Calculated properties

formula, space group, case, theory, result
C14H20BClFeOSn, No. 2, 119Sn Mössbauer spectrum, r2SCAN+rVV10, δ(Sn) relative to CaSnO3 or SnO2 1.33 mm/s; Sn Mössbauer ΔEQ -3.67 mm/s; Vzz at the Sn nucleus 44.3 ×10²¹ V/m²; EFG asymmetry parameter η at the Sn site 0.05
Hf2Co, No. 62, -, r2SCAN, Vzz at the Co nucleus 3.44 ×10²¹ V/m²; EFG asymmetry parameter η at the Co site 0.53; size of the Co NMR quadrupolar coupling CQ 34.9 MHz; highest nuclear quadrupole resonance frequency of cobalt 7.27 MHz
Ca2Cd2As3, No. 12, -, HSE06, calculated band gap Eg 0.91 eV
Ca2Ni4SbAs3, P-4m2, -, r2SCAN, ρλ figure of merit along the worst transport axis 21.1 ×10⁻¹⁶ Ω m²
MgCuIn2, Cmcm, -, r2SCAN, 3d-projected local density of states at the Fermi level per eV per copper atom 0.046; 5s-projected local density of states at the Fermi level per eV per indium atom 0.070; 5p-projected local density of states at the Fermi level per eV per indium atom 0.29
C16H14Cl2O3, No. 4, -, r2SCAN+rVV10 shifted to the HSE06 gap, 589 nm refractive index along an indicatrix axis inclined at 12° to a 1.65; RI at 589 nm (along b) 1.94; refractive index n for 589 nm light polarised at 13° to the c axis 2.10
C9H19AlN2, No. 59, -, HSE06, calculated band gap Eg 3.25 eV
SrZn, Pm-3m, -, r2SCAN, Drude plasma frequency 5.15 eV; rms Fermi velocity ⟨v_F²⟩^(1/2) 6.71 ×10⁵ m/s; ρ0λ product 14.0 ×10⁻¹⁶ Ω m²
Mg2Ni3O8, No. 12, -, GW (G₀W₀@r2SCAN), calculated band gap Eg 2.00 eV
CaYZnIn, No. 99, -, r2SCAN, single-crystal elastic constant C11 72.1 GPa; single-crystal elastic constant C12 33.7 GPa; single-crystal elastic constant C13 37.7 GPa; single-crystal elastic constant C33 73.1 GPa; single-crystal elastic constant C44 42.8 GPa; single-crystal elastic constant C66 46.8 GPa
CaTa4O8, No. 8, -, r2SCAN, modulus of elasticity in shear 116 GPa; Young's modulus (Y) 290 GPa; Poisson coefficient 0.25; calculated density 9.35 g/cm3; hydrostatic bulk modulus 194 GPa; AU 0.13
NiHfF6, No. 225, -, r2SCAN+U shifted to the HSE06 gap, static refractive index n(0) 1.45; electronic contribution to the dielectric constant 2.10; refractive index at 589 nm 1.46; Vd 74; direct optical absorption onset E_onset at 1 μm⁻¹ 7.26 eV; calculated onset–gap separation (E_onset − E_gap) 0.59 eV
K2Cr2GeS6, No. 12, -, r2SCAN, heat of formation -1.05 eV/atom
Mn3CoPd12, P4/mmm, -, r2SCAN, magnetization M 1.13 μ_B/atom
RbMnTc2O8, P-3, -, r2SCAN, calculated band gap of the insulating spin channel 1.40 eV
Rh6Be5As, No. 65, -, r2SCAN, wavelength at the reflectance minimum 580 nm; dip reflectivity R_dip 45 %